compound	case	method	remark	ionization potential (IP) [eV]
BePO3	sheet	DFT (PBE)	-	6.57
PbCl2	sheet	SCAN	-	7.62
GeSe	sheet	DFT-LDA	-	5.01
HfSeO	sheet	DFT (PBE)	doubtful	3.71
BiIn2SbTe6	sheet	HSEsol	doubtful	5.57
PbO	sheet	HSE06 hybrid DFT	-	5.15
Bi5SbS9	sheet, +3% in-plane biaxial strain	DFT (PBE)	-	6.27
SnSe2	sheet	r2SCAN meta-GGA	-	6.38
ZrPtS4	sheet	DFT (PBE)	-	6.07
Zn2NCl	sheet	PBE0@PBE	doubtful	5.44
GaS	sheet, lattice fixed to that of GaSe	PBE+D3(BJ)	-	6.09
MgCdCl4	sheet, in-plane uniaxial ε = -2%, ⊥ shortest lattice translation	DFT (PBEsol)	-	7.87
Ga2Te2ClI	sheet	HSE03	doubtful	6.49
CrOBr	sheet, +1.5% in-plane biaxial strain	optB86b-vdW	-	5.44
PbSnS2	sheet	DFT (PBE)	doubtful	4.76
GeSnSSe3	sheet, on the lattice of TiSnSSe3	HSE06 hybrid DFT	doubtful	6.28